| Formula | Symmetry | System | Functional | Remark | Result |
|---|---|---|---|---|---|
| Li2PbSb2O7 | I4/mmm | - | MACE-MPA-0 (machine-learned potential) | - | bulk modulus 109 GPa |
| monoclinic Cu$_2$PbO$_2$ | C2/c, no. 15 | (010) in-plane biaxial strain of -2.25% | LDA | doubtful | hole mass (harmonic mean over directions) 1.123 m_e |
| cubic Na$_2$LiInF$_6$ | Fm$\bar{3}$m, no. 225 | - | GGA-PBE | - | volume 13.6 Å³/atom |
| tetragonal Ge$_2$SiN$_4$ | I$\bar{4}$2d, no. 122 | (001) in-plane biaxial strain of +2% | GGA-PBEsol | - | electron effective mass 0.30 m_e |